Relaxed structures from a DFT study of Ta on Si's site at the Si core of the basal 90° Shockley partial in SiC (P63mc)

They can include metastable forms and reference structures, such as a clean host or a free molecule. Learned potentials proposed many of the starting structures, and made any amorphous part.

The defect in the dipole's cell (C448Si447Ta, charge -1, net moment 2 μB), relaxed in r2SCAN:
896
Lattice="19.5527 -20.1928 -1.5565 17.7566 20.1928 1.5522 0 0 12.3107" pbc="T T T"
Si 8.976 -2.386 -0.185
C 8.891 -5.505 -0.063
C 17.582 -17.966 -0.013
Si 19.37 -17.342 -0.009
C 19.455 -15.449 -0.01
Si 15.935 -14.8 -0.011
Si 21.242 -14.822 -0.012
C 15.968 -12.908 -0.011
C 21.283 -12.919 -0.013
Si 14.203 -12.28 -0.012
Si 19.511 -12.287 -0.012
Si 24.853 -12.303 -0.021
C 14.203 -10.405 -0.012
C 19.52 -10.395 -0.011
C 24.867 -10.391 -0.016
Si 12.428 -9.795 -0.013
Si 17.741 -9.766 -0.011
Si 28.434 -9.751 -0.019
Si 23.085 -9.749 -0.013
C 12.411 -7.919 -0.018
C 17.719 -7.874 -0.01
C 23.077 -7.839 -0.01
C 28.447 -7.821 -0.014
Si 8.884 -7.355 -0.035
Si 14.17 -7.285 -0.012
Si 19.488 -7.239 -0.009
Si 24.86 -7.182 -0.01
Si 30.249 -7.214 -0.013
C 14.128 -5.408 -0.008
C 19.432 -5.349 -0.007
C 24.827 -5.275 -0.004
C 30.291 -5.317 -0.008
Si 10.646 -4.888 -0.019
Si 5.413 -4.812 -0.021
Si 15.872 -4.749 -0.006
Si 21.198 -4.702 -0.008
Si 32.108 -4.697 -0.007
Si 26.615 -4.571 0.043
C 10.653 -3.057 -0.009
C 5.497 -2.925 -0.019
C 15.769 -2.858 0.001
C 21.075 -2.807 -0.008
C 32.24 -2.797 0.006
Si 13.986 -2.255 0.004
Si 3.797 -2.237 0.01
Si 19.259 -2.196 -0.004
Si 24.62 -2.088 0.034
Si 30.462 -2.14 -0.031
C 13.78 -0.367 0.028
C 19.043 -0.31 0
C 36.021 -0.304 -0.005
C 4.06 -0.344 0.071
Si 5.935 0.245 0.122
Si 11.988 0.229 0.071
C 26.477 -2.661 0.203
Si 27.133 0.551 0.382
Si 9.405 0.205 1.201
C 8.075 -3.028 1.363
Si 25.053 0.547 1.419
C 8.966 2.096 1.412
C 20.235 -17.979 1.533
C 22.12 -15.464 1.529
C 16.805 -15.434 1.527
Si 18.582 -14.809 1.527
Si 23.919 -14.847 1.521
C 13.324 -12.886 1.529
C 18.622 -12.913 1.527
C 23.954 -12.935 1.52
Si 16.854 -12.284 1.527
Si 22.178 -12.291 1.525
C 11.548 -10.413 1.527
C 16.858 -10.4 1.527
C 22.191 -10.391 1.526
C 27.541 -10.403 1.519
Si 9.772 -9.81 1.524
Si 15.083 -9.78 1.527
Si 20.408 -9.76 1.528
Si 25.761 -9.745 1.523
C 9.765 -7.944 1.511
C 15.061 -7.896 1.526
C 20.39 -7.86 1.53
C 25.764 -7.824 1.527
Si 11.529 -7.328 1.526
Si 16.822 -7.258 1.529
Si 22.167 -7.219 1.528
Si 27.552 -7.175 1.53
C 6.261 -5.456 1.515
C 11.509 -5.466 1.529
C 16.769 -5.372 1.532
C 22.113 -5.327 1.532
C 27.563 -5.259 1.543
Si 8.032 -4.877 1.457
Si 13.241 -4.789 1.53
Si 18.523 -4.725 1.532
Si 23.887 -4.662 1.532
Si 29.392 -4.654 1.522
C 2.9 -2.87 1.541
C 13.166 -2.897 1.542
C 18.404 -2.832 1.536
C 23.741 -2.772 1.549
C 29.466 -2.76 1.519
Si 6.378 -2.357 1.526
Si 11.396 -2.312 1.526
Si 16.605 -2.217 1.542
Si 21.921 -2.17 1.541
Si 33.155 -2.179 1.536
C 21.667 -0.287 1.54
C 33.375 -0.284 1.504
Si 19.878 0.331 1.546
Si 35.169 0.335 1.526
Si 29.925 0.381 1.52
C 19.712 2.224 1.546
Si 5.182 2.8 1.544
Si 10.75 2.759 1.515
Si 16.148 2.822 1.547
Si 21.456 2.87 1.545
Si 31.853 2.885 1.543
C 5.249 4.7 1.535
C 10.685 4.661 1.53
C 16.063 4.713 1.543
C 21.388 4.755 1.549
C 31.918 4.774 1.543
Si 7.056 5.312 1.508
Si 12.467 5.317 1.539
Si 17.834 5.356 1.544
Si 28.421 5.452 1.548
C 7.077 7.234 1.525
C 12.443 7.227 1.54
C 17.796 7.251 1.544
C 23.114 7.289 1.55
C 28.424 7.319 1.543
Si 10.654 7.857 1.536
Si 16.012 7.87 1.543
Si 21.339 7.89 1.546
Si 26.649 7.913 1.549
C 10.659 9.774 1.54
C 16.009 9.763 1.543
C 21.329 9.768 1.543
C 26.643 9.775 1.539
Si 14.232 10.401 1.542
Si 19.559 10.397 1.543
Si 24.868 10.383 1.541
C 14.259 12.305 1.545
C 19.576 12.288 1.543
C 24.867 12.251 1.535
Si 16.046 12.929 1.545
Si 21.35 12.899 1.542
C 16.108 14.822 1.548
C 21.395 14.781 1.542
Si 17.902 15.45 1.549
Si 27.652 -2.084 1.622
C 11.153 -0.421 1.592
C 1.353 -0.316 1.551
C 16.383 -0.331 1.56
Si 3.157 0.304 1.567
Si 14.565 0.284 1.583
C 3.355 2.196 1.55
C 14.376 2.178 1.55
C 30.08 2.279 1.559
C 24.893 2.402 1.556
Si 26.651 2.995 1.608
C 26.656 4.853 1.579
Si 23.14 5.41 1.555
C 18.022 17.346 1.555
Si 16.274 17.993 1.553
C 28.149 -0.233 1.737
C 6.748 -0.521 1.758
C 8.28 -0.527 2.472
Si 8.811 -2.358 2.906
Si 8.884 -7.342 3.046
C 8.88 -5.481 3.02
Si 10.619 -4.833 3.049
Si 24.673 -2.115 3.046
C 30.822 -0.252 3.016
C 24.39 -0.232 3.012
Si 7.941 2.722 2.971
C 7.953 4.644 3.025
C 17.576 -17.965 3.066
Si 19.366 -17.341 3.069
C 19.452 -15.448 3.067
Si 15.946 -14.786 3.067
Si 21.24 -14.821 3.066
C 15.975 -12.9 3.067
C 21.282 -12.918 3.064
Si 14.206 -12.282 3.069
Si 19.509 -12.287 3.066
Si 24.855 -12.306 3.056
C 14.205 -10.408 3.067
C 19.519 -10.395 3.067
C 24.867 -10.394 3.062
Si 12.431 -9.799 3.065
Si 17.74 -9.768 3.067
Si 23.085 -9.75 3.065
Si 28.434 -9.755 3.061
C 12.417 -7.929 3.06
C 17.718 -7.875 3.068
C 23.077 -7.84 3.067
C 28.446 -7.828 3.069
Si 14.172 -7.287 3.064
Si 19.487 -7.24 3.069
Si 24.861 -7.189 3.066
Si 30.241 -7.204 3.072
C 14.131 -5.409 3.065
C 19.429 -5.352 3.072
C 24.831 -5.281 3.067
C 30.272 -5.29 3.079
Si 5.415 -4.818 3.064
Si 15.871 -4.748 3.071
Si 21.195 -4.704 3.071
Si 32.098 -4.699 3.071
Si 26.626 -4.611 3.074
C 5.504 -2.94 3.072
C 10.576 -2.938 3.056
C 15.765 -2.854 3.078
C 21.062 -2.813 3.077
C 32.199 -2.805 3.076
C 26.57 -2.684 3.097
Si 3.794 -2.247 3.08
Si 13.976 -2.249 3.086
Si 19.252 -2.198 3.078
Si 30.422 -2.115 3.063
C 13.694 -0.366 3.14
C 3.978 -0.348 3.109
C 19.031 -0.313 3.078
C 36.012 -0.302 3.076
Si 5.769 0.242 3.145
Si 0.51 0.322 3.094
Si 17.237 0.312 3.088
Si 22.54 0.362 3.055
Si 32.566 0.356 3.052
C 6.069 2.133 3.067
C 11.658 2.12 3.086
C 17.061 2.205 3.084
C 22.342 2.251 3.085
C 32.71 2.252 3.077
Si 2.488 2.833 3.092
Si 13.449 2.783 3.09
Si 18.816 2.845 3.082
Si 24.06 2.936 3.106
Si 34.483 2.868 3.077
Si 29.272 2.991 3.094
C 13.374 4.681 3.08
C 18.734 4.732 3.083
C 24.022 4.808 3.105
C 29.297 4.847 3.084
Si 9.757 5.282 3.064
Si 15.154 5.335 3.082
Si 20.495 5.376 3.085
Si 25.776 5.447 3.11
Si 31.066 5.43 3.082
C 9.757 7.21 3.074
C 15.121 7.238 3.081
C 20.46 7.265 3.084
C 25.766 7.315 3.093
Si 7.978 7.869 3.067
Si 13.333 7.86 3.081
Si 18.681 7.879 3.082
Si 23.991 7.906 3.088
Si 29.308 7.914 3.083
C 13.335 9.764 3.082
C 18.673 9.766 3.082
C 23.983 9.773 3.081
Si 11.557 10.417 3.082
Si 16.9 10.399 3.082
Si 22.212 10.392 3.081
C 11.579 12.333 3.088
C 16.925 12.296 3.083
C 22.22 12.272 3.08
Si 13.375 12.946 3.085
Si 18.704 12.918 3.083
Si 23.993 12.868 3.073
C 13.432 14.843 3.089
C 18.763 14.808 3.086
Si 20.546 15.428 3.084
Si 15.238 15.465 3.089
C 15.362 17.362 3.096
Si 18.923 17.98 3.095
Si 11.818 0.22 3.187
C 27.52 2.38 3.153
Si 27.871 0.567 3.444
Si 8.341 0.215 4.293
C 8.061 -3.007 4.496
Si 29.969 0.533 4.476
C 8.795 2.083 4.502
C 20.233 -17.977 4.607
Si 22.038 -17.357 4.61
C 22.119 -15.462 4.603
C 16.803 -15.437 4.607
Si 18.581 -14.811 4.607
Si 23.919 -14.846 4.596
C 13.321 -12.894 4.608
C 18.622 -12.914 4.606
C 23.953 -12.935 4.596
Si 16.854 -12.284 4.607
Si 22.178 -12.292 4.602
C 11.549 -10.414 4.604
C 16.858 -10.4 4.607
C 22.191 -10.391 4.604
C 27.539 -10.407 4.597
Si 9.773 -9.811 4.6
Si 15.082 -9.778 4.606
Si 20.408 -9.759 4.605
Si 25.761 -9.747 4.601
C 9.766 -7.947 4.585
C 15.06 -7.894 4.605
C 20.391 -7.859 4.607
C 25.762 -7.825 4.606
Si 11.528 -7.325 4.59
Si 16.822 -7.258 4.607
Si 22.17 -7.218 4.607
Si 27.549 -7.174 4.609
C 6.261 -5.462 4.597
C 11.507 -5.46 4.582
C 16.767 -5.373 4.61
C 22.122 -5.322 4.608
C 27.541 -5.246 4.619
Si 8.024 -4.869 4.556
Si 13.247 -4.8 4.604
Si 18.521 -4.726 4.61
Si 23.902 -4.662 4.606
Si 29.347 -4.605 4.605
C 2.905 -2.865 4.62
C 13.18 -2.919 4.614
C 18.399 -2.834 4.615
C 23.799 -2.761 4.601
C 29.348 -2.633 4.601
Si 11.415 -2.365 4.626
Si 6.381 -2.298 4.608
Si 16.604 -2.218 4.618
Si 21.94 -2.17 4.605
Si 33.14 -2.178 4.606
C 1.369 -0.316 4.641
C 16.395 -0.331 4.625
C 21.679 -0.29 4.585
C 33.368 -0.285 4.607
Si 14.589 0.286 4.641
Si 19.881 0.329 4.605
Si 35.164 0.335 4.617
Si 25.11 0.391 4.605
C 3.37 2.191 4.634
C 14.391 2.18 4.623
C 19.71 2.223 4.619
C 24.948 2.291 4.636
C 30.137 2.387 4.624
Si 10.68 2.686 4.598
Si 5.202 2.785 4.627
Si 16.155 2.825 4.622
Si 21.454 2.867 4.62
Si 31.888 2.93 4.619
C 10.652 4.62 4.609
C 5.256 4.69 4.614
C 16.067 4.714 4.62
C 21.386 4.754 4.623
C 31.938 4.805 4.62
Si 7.063 5.298 4.587
Si 12.45 5.296 4.616
Si 17.836 5.357 4.621
Si 23.135 5.42 4.63
Si 28.422 5.442 4.633
C 7.08 7.226 4.602
C 12.435 7.215 4.617
C 17.797 7.252 4.621
C 23.111 7.295 4.626
C 28.423 7.313 4.624
Si 10.652 7.856 4.614
Si 16.013 7.87 4.62
Si 21.337 7.892 4.623
Si 26.649 7.912 4.628
C 10.658 9.771 4.617
C 16.01 9.764 4.62
C 21.328 9.769 4.62
C 26.643 9.774 4.617
Si 14.233 10.402 4.62
Si 19.558 10.397 4.621
Si 24.869 10.385 4.618
C 14.26 12.306 4.622
C 19.576 12.287 4.621
C 24.869 12.255 4.612
Si 16.047 12.929 4.623
Si 21.35 12.898 4.62
C 16.11 14.821 4.626
C 21.395 14.779 4.621
Si 17.903 15.451 4.626
C 18.023 17.349 4.634
Si 16.273 17.993 4.632
Si 27.379 -2.058 4.67
C 6.597 -0.401 4.687
Si 3.185 0.3 4.666
Si 26.662 2.974 4.68
C 26.656 4.836 4.651
C 11.023 -0.535 4.836
C 26.886 -0.225 4.8
C 9.482 -0.554 5.513
Si 8.976 -2.386 5.971
C 17.581 -17.966 6.142
Si 19.37 -17.342 6.146
C 19.455 -15.449 6.145
Si 15.934 -14.8 6.145
Si 21.242 -14.822 6.144
C 15.968 -12.908 6.145
C 21.283 -12.92 6.142
Si 14.202 -12.281 6.145
Si 19.511 -12.288 6.143
Si 24.853 -12.305 6.135
C 14.203 -10.406 6.144
C 19.52 -10.396 6.144
C 24.866 -10.395 6.14
Si 12.428 -9.795 6.143
Si 17.741 -9.767 6.145
Si 23.084 -9.751 6.143
Si 28.435 -9.759 6.136
C 12.411 -7.92 6.137
C 17.718 -7.874 6.145
C 23.076 -7.841 6.146
C 28.448 -7.834 6.141
Si 8.884 -7.355 6.121
Si 14.17 -7.286 6.144
Si 19.488 -7.24 6.146
Si 24.859 -7.191 6.146
Si 30.242 -7.207 6.134
C 8.891 -5.505 6.093
C 14.128 -5.408 6.147
C 19.431 -5.351 6.148
C 30.272 -5.293 6.129
Si 10.646 -4.888 6.136
Si 5.414 -4.812 6.134
Si 15.872 -4.75 6.15
Si 21.196 -4.703 6.147
Si 32.093 -4.693 6.139
C 10.654 -3.057 6.146
C 5.498 -2.926 6.136
C 21.069 -2.809 6.143
C 32.183 -2.789 6.134
Si 19.255 -2.197 6.15
Si 30.388 -2.113 6.125
C 24.225 -0.256 6.11
C 36.021 -0.304 6.148
C 30.648 -0.221 6.083
Si 22.481 0.353 6.133
Si 32.498 0.365 6.126
C 11.685 2.121 6.142
Si 7.952 2.725 6.09
C 7.957 4.647 6.125
Si 9.758 5.284 6.144
Si 7.978 7.867 6.145
C 24.828 -5.28 6.152
Si 26.625 -4.616 6.177
C 15.768 -2.858 6.158
C 26.566 -2.688 6.22
Si 13.985 -2.255 6.159
Si 3.799 -2.237 6.165
Si 24.635 -2.113 6.168
C 13.779 -0.367 6.183
C 4.061 -0.344 6.226
C 19.042 -0.311 6.154
Si 11.988 0.229 6.226
Si 0.505 0.323 6.166
Si 17.232 0.311 6.167
C 6.1 2.143 6.183
C 17.059 2.204 6.163
C 22.336 2.25 6.154
C 32.698 2.253 6.157
C 27.505 2.36 6.23
Si 13.461 2.795 6.153
Si 18.817 2.842 6.16
Si 24.058 2.937 6.159
Si 29.262 2.939 6.181
Si 34.479 2.864 6.159
C 13.379 4.688 6.155
C 18.734 4.731 6.16
C 24.02 4.808 6.161
C 29.289 4.815 6.171
Si 15.157 5.338 6.157
Si 20.495 5.375 6.162
Si 25.778 5.442 6.184
Si 31.059 5.418 6.161
C 9.758 7.21 6.151
C 15.122 7.239 6.158
C 20.46 7.264 6.161
C 25.766 7.311 6.169
Si 13.333 7.859 6.155
Si 18.682 7.879 6.16
Si 23.992 7.905 6.164
Si 29.308 7.914 6.162
C 13.336 9.762 6.156
C 18.674 9.765 6.16
C 23.984 9.772 6.158
Si 11.557 10.414 6.156
Si 16.901 10.398 6.159
Si 22.212 10.391 6.159
C 11.581 12.329 6.159
C 16.926 12.295 6.16
C 22.22 12.271 6.158
Si 13.376 12.946 6.161
Si 18.705 12.918 6.161
Si 23.994 12.865 6.153
C 13.43 14.844 6.163
C 18.765 14.808 6.163
Si 20.548 15.431 6.162
Si 15.236 15.464 6.163
C 15.351 17.362 6.167
Si 18.928 17.98 6.174
Si 5.935 0.245 6.277
Si 27.163 0.542 6.532
Si 9.405 0.205 7.357
C 8.075 -3.028 7.518
Si 8.032 -4.878 7.613
Si 25.068 0.542 7.57
C 8.966 2.096 7.568
C 20.234 -17.979 7.688
C 22.12 -15.464 7.684
C 16.805 -15.435 7.683
Si 18.582 -14.81 7.683
Si 23.919 -14.847 7.676
C 13.323 -12.89 7.684
C 18.622 -12.913 7.682
C 23.954 -12.935 7.676
Si 16.854 -12.285 7.683
Si 22.178 -12.292 7.68
C 11.548 -10.415 7.683
C 16.858 -10.401 7.683
C 22.19 -10.393 7.681
C 27.541 -10.405 7.676
Si 9.772 -9.811 7.68
Si 15.083 -9.78 7.683
Si 20.407 -9.76 7.683
Si 25.761 -9.748 7.679
C 9.765 -7.945 7.667
C 15.061 -7.896 7.681
C 20.389 -7.861 7.685
C 25.764 -7.828 7.684
Si 11.529 -7.328 7.681
Si 16.822 -7.258 7.685
Si 22.166 -7.221 7.685
Si 27.555 -7.185 7.684
C 6.261 -5.456 7.671
C 11.509 -5.466 7.685
C 16.769 -5.372 7.688
C 22.112 -5.329 7.686
C 27.567 -5.276 7.688
Si 13.241 -4.789 7.685
Si 18.523 -4.725 7.688
Si 23.886 -4.667 7.689
Si 29.397 -4.663 7.687
C 2.9 -2.87 7.695
C 13.165 -2.898 7.697
C 18.405 -2.832 7.691
C 23.744 -2.775 7.681
C 29.475 -2.768 7.688
Si 6.377 -2.357 7.681
Si 11.396 -2.311 7.681
Si 16.605 -2.217 7.698
Si 21.922 -2.172 7.684
Si 33.156 -2.18 7.668
Si 27.667 -2.093 7.722
C 11.153 -0.421 7.747
C 1.353 -0.316 7.705
C 16.383 -0.331 7.715
C 21.674 -0.289 7.686
C 33.373 -0.284 7.655
Si 3.157 0.304 7.722
Si 14.565 0.284 7.739
Si 19.882 0.33 7.696
Si 35.168 0.335 7.679
Si 29.919 0.382 7.689
C 3.355 2.196 7.706
C 14.376 2.178 7.705
C 19.713 2.223 7.697
C 30.078 2.278 7.717
C 24.897 2.395 7.711
Si 5.182 2.8 7.699
Si 10.75 2.758 7.67
Si 16.148 2.822 7.701
Si 21.459 2.868 7.696
Si 31.851 2.885 7.702
C 5.249 4.7 7.69
C 10.685 4.66 7.685
C 16.063 4.712 7.698
C 21.388 4.754 7.701
C 26.658 4.847 7.731
C 31.918 4.774 7.7
Si 7.056 5.312 7.663
Si 12.467 5.316 7.694
Si 17.834 5.356 7.699
Si 23.141 5.409 7.707
Si 28.421 5.448 7.708
C 7.077 7.233 7.681
C 12.443 7.225 7.695
C 17.796 7.251 7.699
C 23.114 7.288 7.702
C 28.424 7.317 7.7
Si 10.654 7.855 7.691
Si 16.012 7.869 7.698
Si 21.339 7.889 7.7
Si 26.649 7.912 7.705
C 10.659 9.769 7.694
C 16.009 9.763 7.698
C 21.329 9.767 7.698
C 26.644 9.775 7.695
Si 14.232 10.4 7.696
Si 19.559 10.397 7.698
Si 24.868 10.382 7.696
C 14.26 12.303 7.697
C 19.576 12.287 7.699
C 24.868 12.251 7.691
Si 16.047 12.928 7.698
Si 21.351 12.899 7.697
C 16.11 14.82 7.699
C 21.396 14.781 7.698
Si 17.903 15.449 7.702
C 18.024 17.345 7.706
Si 16.277 17.993 7.701
Si 26.655 2.987 7.768
C 6.748 -0.521 7.913
C 28.15 -0.246 7.883
C 8.279 -0.527 8.627
C 26.484 -2.729 9.09
Si 8.811 -2.357 9.061
Si 7.941 2.721 9.127
C 17.577 -17.966 9.221
Si 19.366 -17.342 9.224
C 19.452 -15.448 9.222
Si 15.943 -14.79 9.222
Si 21.24 -14.821 9.221
C 15.974 -12.902 9.223
C 21.282 -12.919 9.219
Si 14.205 -12.284 9.224
Si 19.509 -12.288 9.221
Si 24.855 -12.305 9.213
C 14.205 -10.409 9.222
C 19.519 -10.396 9.222
C 24.868 -10.393 9.219
Si 12.431 -9.799 9.22
Si 17.74 -9.768 9.222
Si 23.084 -9.752 9.221
Si 28.434 -9.753 9.219
C 12.417 -7.929 9.215
C 17.718 -7.875 9.223
C 23.074 -7.844 9.223
C 28.448 -7.824 9.227
Si 8.884 -7.342 9.201
Si 14.172 -7.287 9.219
Si 19.488 -7.24 9.224
Si 24.856 -7.193 9.223
Si 30.25 -7.216 9.22
C 8.88 -5.481 9.176
C 14.131 -5.409 9.22
C 19.43 -5.351 9.227
C 24.819 -5.293 9.224
C 30.296 -5.321 9.219
Si 5.414 -4.818 9.22
Si 10.619 -4.833 9.205
Si 15.872 -4.748 9.226
Si 21.196 -4.704 9.226
Si 32.116 -4.705 9.217
Si 26.606 -4.614 9.194
C 5.503 -2.94 9.228
C 10.576 -2.938 9.212
C 15.766 -2.854 9.234
C 21.07 -2.812 9.228
C 32.263 -2.816 9.202
Si 3.792 -2.247 9.235
Si 13.977 -2.249 9.241
Si 19.257 -2.197 9.231
Si 24.657 -2.105 9.185
Si 30.502 -2.139 9.215
C 19.034 -0.313 9.229
C 30.828 -0.264 9.171
C 36.011 -0.303 9.229
C 24.378 -0.221 9.161
Si 0.509 0.321 9.248
Si 17.239 0.311 9.242
Si 22.536 0.366 9.205
Si 32.565 0.354 9.208
C 6.069 2.133 9.222
C 11.658 2.12 9.241
C 17.062 2.205 9.238
C 32.71 2.25 9.233
C 22.337 2.255 9.238
Si 2.488 2.833 9.248
Si 13.449 2.783 9.245
Si 18.817 2.845 9.235
Si 34.482 2.867 9.233
C 7.953 4.644 9.181
C 13.374 4.681 9.236
C 18.735 4.732 9.237
C 29.294 4.834 9.242
Si 9.757 5.281 9.219
Si 15.154 5.335 9.238
Si 20.495 5.376 9.239
Si 31.062 5.423 9.239
C 9.757 7.209 9.229
C 15.121 7.237 9.237
C 20.46 7.265 9.238
C 25.766 7.312 9.248
Si 7.978 7.868 9.224
Si 13.333 7.859 9.236
Si 18.682 7.879 9.237
Si 23.992 7.904 9.242
Si 29.308 7.912 9.239
C 13.336 9.763 9.236
C 18.673 9.766 9.237
C 23.983 9.771 9.236
Si 11.557 10.415 9.232
Si 16.9 10.399 9.237
Si 22.212 10.391 9.236
C 11.579 12.331 9.231
C 16.925 12.296 9.238
C 22.22 12.271 9.235
Si 13.375 12.946 9.233
Si 18.704 12.918 9.238
Si 23.993 12.868 9.229
C 13.433 14.841 9.229
C 18.763 14.808 9.24
Si 20.546 15.428 9.239
Si 15.238 15.465 9.236
C 15.363 17.362 9.231
Si 18.923 17.98 9.248
C 13.694 -0.366 9.296
C 3.978 -0.348 9.265
Si 5.769 0.242 9.301
Si 11.818 0.22 9.342
C 27.511 2.357 9.303
Si 24.053 2.942 9.258
Si 29.26 2.969 9.256
C 24.019 4.813 9.255
Si 25.778 5.442 9.265
Si 27.848 0.502 9.641
Si 8.341 0.215 10.448
Si 29.942 0.485 10.634
C 9.766 -7.947 10.74
Si 11.528 -7.326 10.745
C 11.507 -5.46 10.738
Si 8.024 -4.869 10.711
C 8.061 -3.007 10.651
C 29.639 -2.763 10.743
C 21.675 -0.286 10.739
C 8.795 2.083 10.658
Si 7.063 5.298 10.742
C 20.233 -17.977 10.762
Si 22.038 -17.357 10.766
C 22.119 -15.462 10.758
C 16.803 -15.438 10.761
Si 18.581 -14.811 10.762
Si 23.919 -14.845 10.751
C 13.32 -12.895 10.763
C 18.622 -12.914 10.761
C 23.953 -12.934 10.751
Si 16.854 -12.285 10.762
Si 22.178 -12.292 10.757
C 11.549 -10.414 10.759
C 16.858 -10.4 10.762
C 22.19 -10.392 10.76
C 27.54 -10.405 10.753
Si 9.773 -9.811 10.754
Si 15.083 -9.778 10.76
Si 20.409 -9.758 10.761
Si 25.764 -9.741 10.757
C 15.061 -7.893 10.76
C 20.392 -7.858 10.763
C 25.767 -7.815 10.762
Si 16.822 -7.257 10.762
Si 22.17 -7.216 10.762
Si 27.552 -7.147 10.764
C 6.261 -5.462 10.752
C 16.768 -5.372 10.765
C 22.122 -5.32 10.764
C 27.551 -5.185 10.768
Si 13.248 -4.8 10.759
Si 18.523 -4.725 10.766
Si 23.903 -4.655 10.763
Si 29.425 -4.628 10.76
C 2.902 -2.865 10.776
C 13.18 -2.919 10.769
C 18.404 -2.833 10.77
C 23.8 -2.752 10.758
Si 11.415 -2.365 10.781
Si 6.381 -2.298 10.764
Si 16.607 -2.217 10.773
Si 21.944 -2.166 10.761
Ta 27.556 -2.152 10.779
Si 33.16 -2.184 10.76
C 6.596 -0.401 10.843
C 1.367 -0.316 10.796
C 16.397 -0.331 10.78
C 33.373 -0.288 10.761
Si 3.184 0.299 10.822
Si 14.59 0.287 10.796
Si 19.88 0.33 10.759
Si 35.165 0.334 10.772
Si 25.064 0.425 10.772
C 3.37 2.191 10.789
C 14.392 2.18 10.779
C 19.707 2.223 10.773
C 24.92 2.317 10.792
C 30.131 2.358 10.783
Si 10.681 2.686 10.754
Si 5.202 2.785 10.782
Si 16.156 2.825 10.777
Si 21.45 2.87 10.775
Si 31.878 2.918 10.776
Si 26.655 2.958 10.829
C 10.653 4.621 10.765
C 5.256 4.69 10.77
C 16.068 4.714 10.775
C 21.385 4.757 10.778
C 26.655 4.829 10.806
C 31.935 4.797 10.775
Si 12.45 5.297 10.771
Si 17.837 5.357 10.776
Si 23.134 5.422 10.784
Si 28.419 5.436 10.787
C 7.08 7.226 10.759
C 12.435 7.215 10.772
C 17.798 7.252 10.776
C 23.11 7.296 10.781
C 28.423 7.31 10.779
Si 10.652 7.857 10.768
Si 16.014 7.87 10.775
Si 21.337 7.892 10.778
Si 26.649 7.91 10.783
C 10.659 9.773 10.771
C 16.009 9.764 10.775
C 21.327 9.769 10.776
C 26.643 9.773 10.772
Si 14.232 10.403 10.774
Si 19.558 10.397 10.776
Si 24.869 10.384 10.773
C 14.258 12.308 10.775
C 19.575 12.287 10.777
C 24.869 12.255 10.767
Si 16.046 12.929 10.776
Si 21.349 12.898 10.775
C 16.108 14.823 10.777
C 21.394 14.779 10.776
Si 17.902 15.451 10.78
C 18.021 17.349 10.785
Si 16.271 17.993 10.78
C 11.023 -0.535 10.991
C 26.783 -0.145 10.992
C 9.482 -0.554 11.668
C 30.663 -0.239 12.241
Si 7.952 2.726 12.245
C 24.191 -0.237 12.279
Si 0.505 0.323 12.322
Si 17.233 0.311 12.323
Si 22.461 0.362 12.296
Si 32.503 0.361 12.28
C 6.1 2.143 12.338
C 11.685 2.121 12.297
C 17.059 2.204 12.319
C 32.7 2.249 12.312
C 22.324 2.257 12.313
Si 13.461 2.795 12.309
Si 18.817 2.842 12.316
Si 24.045 2.948 12.315
Si 29.258 2.934 12.331
Si 34.479 2.863 12.313
C 7.957 4.647 12.28
C 13.379 4.688 12.311
C 18.735 4.731 12.316
C 24.016 4.816 12.32
C 29.289 4.813 12.325
Si 9.758 5.286 12.299
Si 15.157 5.338 12.312
Si 20.496 5.375 12.318
Si 25.777 5.441 12.337
Si 31.058 5.416 12.315
C 9.758 7.212 12.306
C 15.123 7.239 12.313
C 20.46 7.265 12.317
C 25.766 7.31 12.324
Si 7.978 7.869 12.3
Si 13.334 7.859 12.31
Si 18.682 7.879 12.316
Si 23.992 7.904 12.32
Si 29.308 7.913 12.315
C 13.337 9.762 12.312
C 18.673 9.766 12.315
C 23.983 9.771 12.313
Si 11.559 10.413 12.312
Si 16.9 10.399 12.315
Si 22.212 10.391 12.314
C 11.584 12.324 12.315
C 16.923 12.297 12.316
C 22.219 12.271 12.313
Si 13.377 12.945 12.317
Si 18.704 12.919 12.316
Si 23.993 12.865 12.308
C 13.436 14.842 12.319
C 18.762 14.809 12.318
Si 20.546 15.431 12.318
Si 15.239 15.464 12.319
C 15.366 17.361 12.323
Si 18.924 17.98 12.329
C 27.5 2.367 12.396
